Hf₂W in C2/m, monoclinic was studied in PBEsol, where its mass density equals 15.54 g/cc, its avg. NN distance rNN equals 2.774 Å, its lattice constant a equals 10.59 Å, its unit-cell edge length b equals 3.267 Å, its c-axis lattice parameter equals 7.117 Å and its ∠(a, c) of the conventional cell equals 110.1 degrees. Cd3SSe2 in P3m1 was studied in r2SCAN, where its mass density equals 5.263 g/cc, its avg. NN distance rNN equals 2.601 Å, its lattice constant a equals 4.279 Å, its c-axis lattice parameter equals 10.49 Å and its mean bond length between the Cd site and its 4 nearest neighbours equals 2.622 Å. PbSnS2 in Pmmn was studied in r2SCAN, where its mass density equals 6.153 g/cc, its avg. NN distance rNN equals 2.773 Å, its lattice constant a equals 4.140 Å, its unit-cell edge length b equals 5.916 Å and its mean bond length between the S site and its 6 nearest neighbours equals 2.981 Å. Experiment gives PbSnS2 (teallite, Pnma) a density of 6.36 g/cm³. Within r2SCAN, Sc₃Al₄Ge₂ in P6̄2m, hexagonal is found to have a mass density of 3.993 g/cc, an avg. NN distance rNN of 2.656 Å, a lattice constant a of 6.867 Å, a c-axis lattice parameter of 3.952 Å and a mean bond length between the Sc site and its 11 nearest neighbours of 2.992 Å. Within r2SCAN, Zr₃Cu₂ in I4/mmm, tetragonal is found to have a mass density of 7.209 g/cc, an avg. NN distance rNN of 2.782 Å, a lattice constant a of 3.270 Å, a c-axis lattice parameter of 17.26 Å and a mean bond length between the Zr site and its 14 nearest neighbours of 3.181 Å. Au₂HgSiTe₄ in I4̄2m, tetragonal was studied in r2SCAN, where its mass density equals 7.597 g/cc, its avg. NN distance rNN equals 2.644 Å, its lattice constant a equals 6.354 Å, its c-axis lattice parameter equals 12.27 Å and its mean bond length between the Si site and its 4 nearest neighbours equals 2.563 Å. WNb₅C₆ in P6̄m2, hexagonal was studied in PBEsol, where its mass density equals 8.946 g/cc, its avg. NN distance rNN equals 2.232 Å, its lattice constant a equals 3.002 Å, its c-axis lattice parameter equals 17.14 Å and its mean bond length between the Nb site and its 6 nearest neighbours equals 2.256 Å. Within HSE06, Cd₄Hg₂Se₂Te₃S in C2, monoclinic is found to have a mass density of 6.252 g/cc, an avg. NN distance rNN of 2.670 Å, a lattice constant a of 6.329 Å, a unit-cell edge length b of 18.88 Å, a c-axis lattice parameter of 6.330 Å and a ∠(a, c) of the conventional cell of 90.16 degrees.